| Compound | Space group | System | Theory | Remark | ²⁷Al isotropic hyperfine coupling constant [MHz] | b(²⁷Al) = (A_∥ − A_iso)/2 [MHz] |
|---|---|---|---|---|---|---|
| wurtzite AlN | P63mc | hafnium–vacancy defect pair (Hf_Al–Vac_N), charge -1, spin 1/2, about C1 symmetry, nucleus: Al with 4 N at 1.87 to 1.90 Å, 5.3 Å from the atom with the most spin | DD-PBE0 on HSE06 geometries | the isotropic part lacks core polarization | 28.8 | 1.78 |
| α-Al2O3 | R-3c | Ge on Al's site next to Hf on Al's site, charge +1, spin 1/2, about C3 symmetry, nucleus: Al with 6 O at 1.83 to 2.05 Å, 2.92 Å from the atom with the most spin, mean of 3 alike | HSE06 hybrid DFT | this charge is never the stable one; the isotropic part lacks core polarization | -4.19 | 0.48 |